Simulation summary

## ScTiCN [P4/mmm]
DFT-r2SCAN results
heat of formation: -1.48 eV atom⁻¹

## W₂ScB₆ [R3̄m, No. 166]
DFT-r2SCAN results
heat of formation: -0.50 eV atom⁻¹